tetragonal TaPd₉Zn₂ in P4/mmm
functional: HISS
DOS near E_F (about ±0.4 eV): 0.425 states/eV per atom

V4Ru3Co in P4/mmm, (110) surface, 10.5 Å film
functional: MACE-MPA-0 (machine-learned potential)
E_surf: 2.00 J m-2

orthorhombic Ca₃Ir₂Zn₃ in Cmcm
functional: r²SCAN
average volume per atom: 21.3 Å^3/atom

rhombohedral TiNiAl₅ in R3m, Hf(Ti), substituted fraction x = 1/4
functional: LDA
remark: doubtful: it includes the strain energy of another functional's geometry
substitution energy: 0.22 eV

rhombohedral ordered Ga₀.₅Al₀.₅Bi in R3m
functional: N12
remark: doubtful: it includes the strain energy of another functional's geometry
enthalpy of formation: 0.16 eV/atom

rhombohedral Zr₃VN₄ in R-3m
functional: PBEsol
length of lattice vector a: 3.157 Å
c-axis length: 30.44 Å

monoclinic CaTiGe₂O₇ in C2, F(O) (site 2 of 4), substituted fraction x = 1/21
functional: DD-r2SCANH
net spin magnetic moment per cell: 1 Bohr magnetons
largest atomic spin magnetic moment: 0.761 Bohr magnetons

monoclinic La₆NSe₃S₂ in C2/m
functional: PET-OMAD-S (machine-learned potential)
enthalpy of formation: -1.84 eV/atom

LiGaSi in F-43m, (110) surface, 4.1 Å film
functional: HSE06
remark: doubtful: it includes the strain energy of another functional's geometry
E_surf: 0.85 J m-2

tetragonal AgCu₉ in P4/mmm, (110) face, 5.5 Å thick film
functional: r2SCAN+D3(BJ)-ATM
remark: doubtful
DOS near E_F (about ±0.2 eV): 0.294 states/eV per atom

MgPd3P in P21/m
functional: r2SCAN+rVV10
enthalpy of formation: -0.57 eV/atom

tetragonal Sr₈Ca in I4/mmm, (001) face, 5.9 Å thick film
functional: r²SCAN
⟨d_NN⟩: 4.098 Å
z_max − z_min of the slab's atomic positions: 2.955 Å
minimum atomic pair distance r_min: 4.034 Å